Calculated properties

Calculations on SrHfB2C2 (P-3m1) with GGA-PBEsol yield a density of states within about 0.2 eV of the Fermi level of 0.164 states/eV per atom. With GGA-PBEsol, we obtain for a neutral interstitial Li atom in PbVAsO6 (P312) (27-atom cell, from the pure elements) a formation energy of -2.48 eV. Calculations on the (110) surface of TiMnFeAl (F-43m) (4.1 Å film) with r²SCAN (remark: doubtful) yield a calculated band gap of 0.00 eV. With MACE-MPA-0 (machine-learned potential), we obtain for ordered Ba2CaSn0.5Ge0.5Te4 (C2/m) a volume of 37.5 Å³ per atom. Calculations on a neutral As interstitial in Ti4As3 (I-43d) (28-atom cell) with rMS-RPBEl yield a density of states within about 0.4 eV of the Fermi level of 0.705 states/eV per atom. Calculations on the (101) surface of TiAu2 (I4/mmm) (9.5 Å film) with r²SCAN yield a surface energy of 1.94 J/m². Calculations on SrMgLaIn (P4mm) with r2SCAN+SOC yield a density of states within about 0.2 eV of the Fermi level of 0.702 states/eV per atom and a mean Fermi velocity of 3.252 10⁵ m/s. Calculations on Fe incorporated on the vanadium sublattice in VPO4F (C2/c) (1 in 4) with HSE (remark: doubtful: it includes the strain energy of another functional's geometry) yield a substitution energy of 4.37 eV. Calculations on the (0001) surface of Ni2Se3 (R-3c) (13.0 Å film) with GGA-PBEsol yield a density of states within about 0.4 eV of the Fermi level of 0.600 states/eV per atom. Calculations on YPtSi (Pnma) with MVS yield a density of states within about 0.4 eV of the Fermi level of 0.371 states/eV per atom. Calculations on the (100) surface of Sr4SbTe2Cl (I4/mmm) (16.3 Å film) with mBEEF yield an ionization potential of 3.90 eV. With GGA-PBEsol, we obtain for the (010) surface of TiAu9 (C2/m) (4.0 Å film) (remark: doubtful) a density of states within about 0.2 eV of the Fermi level of 0.624 states/eV per atom. With GGA-PBEsol, we obtain for MgNiP (P4/nmm) (remark: without LO-TO splitting) a highest zone-center phonon frequency of 354 cm⁻¹. Calculations on a film, in (001) orientation, of Ta2W (about 10 Å thick, with Nb for the outermost Ta) with LDA yield a density of states within about 0.2 eV of the Fermi level of 1.176 states/eV per atom. With OFR2, we obtain for Si incorporated on the Sn sublattice in chalcopyrite MgSnSb2 (1 in 10) a calculated widest gap near the Fermi level of 0.569 eV and a calculated gap between filled and empty levels of 0.569 eV. Calculations on VW2Si6 (C222) with PET-OMAD-S (machine-learned potential) yield a lowest optical phonon at the zone centre (negative if imaginary) of 147.7 cm⁻¹. Calculations on Bi2TeSeS (C2/m) with HSE06+D3 yield a calculated band gap of 0.83 eV. With r²SCAN, we obtain for Mo incorporated on the Fe sublattice (site 1 of 4) in Fe4Co4PtNi (P4mm) (1 in 16) (remark: doubtful) a net spin moment of the cell of 78.62 μB. With HISS, we obtain for the (100) surface of YFe2BSi (I4mm) (5.6 Å film) a density of states within about 0.2 eV of the Fermi level of 0.234 states/eV per atom and a largest spin moment on one atom of 2.899 μB. Calculations on Au substituting for Cu (site 3 of 3) in AgCu3Zn4 (P4/mmm) (1 in 12) with r²SCAN (remark: doubtful: the k-mesh, or the interpolation on it, may be too coarse) yield a lattice constant a of 3.907 Å and a lattice constant c of 7.059 Å. Calculations on the neutral Cu vacancy (5-fold site) in Ca2Cu3ZnGe4 (P-4m2) (30-atom cell) with GGA-PBEsol yield a density of states within about 0.4 eV of the Fermi level of 0.344 states/eV per atom. With N12, we obtain for the (010) surface of disodium cyanamide (Na2CN2) (C2/m) (19.8 Å film) (remark: doubtful: it includes the strain energy of another functional's geometry) a surface energy of 0.26 J/m². With MS0, we obtain for Te incorporated on the In sublattice in indium monosulfide (InS) (Pnnm) (6.25% Te) a calculated widest gap near the Fermi level of 1.313 eV and a calculated gap between filled and empty levels of 0.000 eV. Experimentally, undoped InS (β, orthorhombic, Pnnm) has a band gap of 2.07 eV (indirect). Calculations on CaAuInGa (C2/m) with r2SCAN+D4 yield a density of states within about 0.2 eV of the Fermi level of 0.293 states/eV per atom.